DFT results

| Crystal | System | Functional | Remark | Result |
|---|---|---|---|---|
| p(2×2)-O/Ir(111) (0.25 ML, fcc hollow) | Br atom (bonded to 3 Ir of the surface; Br-surface Ir 2.54 to 2.80 Å) of reacted SiBr4 (split into Br2Si (on Ir and O) and 2 × Br (on Ir)), at a coverage of 0.98/nm² | RPBE ΔSCF on r2SCAN+rVV10 geometries | its lab check passed, but had no case like this; other products may be lower | Br 3d5/2 BE (vs. EF, one-point calibration to experiment) 68.63 eV |
| amorphous HfO2 with 6.7 OH per nm² | Br atom (in Br3Si; bonded to Si; one of 3 alike) of reacted SiBr4 (split into Br3Si (on O) and Br (on Hf)), coverage 0.84 per nm² | PBEsol ΔSCF on r2SCAN+rVV10 geometries | its lab check passed, but had no case like this; one small patch, and a learned potential made the glass; other products may be lower | Br 3d5/2 binding energy (referenced to the vacuum level of the adsorbate-free surface, calibrated to one measured line) 74.48 eV |